Computed values

| Compound | Case | Method | Remark | Lowest-energy removal cost among the sites examined, any ligands taken off the surface [eV] |
|---|---|---|---|---|
| a-SiO2 with surface OH (rearranged structure) after OH → Cl exchange at 4.1 sites/nm² | removal of one surface atom as SiCl4(g), 1.45 nm² cell | r2SCAN+rVV10 | not checked against measurements; a rebuilt layer, which a real surface needn't reach; an upper bound; one patch of a glass that a learned potential made | 8.91 |
| initially unpassivated copper (111) surface with iodine adsorbed to an areal density of 13.7 atoms/nm² | removal of one surface atom as CuI2(g), 0.66 nm² cell | RPBE//r2SCAN+rVV10 | not checked against measurements; a rebuilt layer, which a real surface needn't reach; an upper bound; r2SCAN+rVV10's magnetism here may be an artefact | 0.89 |
| initially unpassivated ruthenium (10-10) surface with oxygen adsorbed to an areal density of 1.1 atoms/nm² | removal of one surface atom as Ru(g), 0.92 nm² cell | r2SCAN+rVV10 | not checked against measurements; an upper bound; its electronic state is in doubt; r2SCAN+rVV10's magnetism here may be an artefact | 7.98 |
| silicon (111) surface, fully chlorine-terminated with one Cl per top Si atom, after adsorbing 6.9 Cl per nm² | removal of one surface atom as SiCl2(g), 1.15 nm² cell | r2SCAN+rVV10 | not checked against measurements; a rebuilt layer, which a real surface needn't reach; an upper bound | 1.77 |
| initially bare RuAl(110), after adsorbing 8.0 Br per nm² | removal of one surface atom as Ru(g), 1.00 nm² cell | rev-vdW-DF2//r2SCAN+rVV10 | not checked against measurements; an upper bound; r2SCAN+rVV10's magnetism here may be an artefact | 7.21 |
| anatase TiO2(101) after O-to-F exchange of 7.8 O atoms/nm² (2 F per O removed), starting from the clean surface | removal of one surface atom as TiF4(g), 1.16 nm² cell | r2SCAN+rVV10 | not checked against measurements; a rebuilt layer, which a real surface needn't reach; an upper bound | 1.57 |
| 4H-SiC(0001), with one H on each top Si atom, after adsorbing 6.1 O per nm² | removal of one surface atom as CO2(g), 0.98 nm² cell | rev-vdW-DF2//r2SCAN+rVV10 | not checked against measurements; a rebuilt layer, which a real surface needn't reach; an upper bound; on the hexagonally stacked one of this polytype's two terraces; this coverage is unstable against its neighbours, or a lower structure was missed | 6.88 |
| initially unpassivated aluminum (111) surface with oxygen adsorbed to an areal density of 7.3 atoms/nm² | removal of one surface atom as AlO(g), 0.83 nm² cell | rev-vdW-DF2//r2SCAN+rVV10 | not checked against measurements; an upper bound | 6.02 |